Task: estimate the GGA-PBEsol result for orthorhombic Cu5ZnO6 [Amm2].
Answer: energy of formation -0.60 eV/atom

Q: What does MACE-MPA-0+D3(BJ) (machine-learned potential) give for tetragonal Sr2PbTiO6 [I4/m]?
A: The energy of formation is -2.65 eV/atom.

Task: estimate the MACE-MPA-0 (machine-learned potential) result for tetragonal Pt2NBr [P-4m2] (remark: doubtful: it relaxed to a cell whose proportions differ from the given one's by over 8%).
Answer: energy of formation 0.39 eV/atom

Task: estimate the r²SCAN result for monoclinic TiMo3N4 [P2/m].
Answer: energy of formation -0.85 eV/atom

Task: estimate the r²SCAN result for tetragonal ScSi2NbO8 [I-4m2] (remark: doubtful: it includes the strain energy of another functional's geometry).
Answer: energy of formation -3.14 eV/atom

Task: estimate the GGA-PBE result for SnGe2N4 [R3m].
Answer: energy of formation 0.19 eV/atom

Task: estimate the r²SCAN+rVV10 result for zinc-blende SiGe [F-43m] (remark: doubtful: it includes the strain energy of another functional's geometry).
Answer: energy of formation 0.03 eV/atom

Task: estimate the GGA-PBE result for trigonal PbHgSSe [P3m1].
Answer: energy of formation -0.30 eV/atom

Q: What does GGA-PBE give for rhombohedral WSSe [R3m] (remark: doubtful: it includes the strain energy of another functional's geometry)?
A: The energy of formation is -0.67 eV/atom.

Q: What does GGA-PBE give for cubic LiTiRh2 [Fm-3m] (remark: doubtful: it includes the strain energy of another functional's geometry)?
A: The energy of formation is -0.64 eV/atom.

Task: estimate the LAK result for rhombohedral Y2GaInN4 [R3m] (remark: doubtful: it includes the strain energy of another functional's geometry).
Answer: energy of formation -0.88 eV/atom

Task: estimate the GGA-PBEsol result for In2GaAl3N6 [Cm].
Answer: energy of formation -0.83 eV/atom